Simulation summary

| formula | symmetry | functional | theoretical energy gap [eV] |
|---|---|---|---|
| SnPtSe₄ | Imma | GW (G0W0 from r2SCAN) | 1.08 |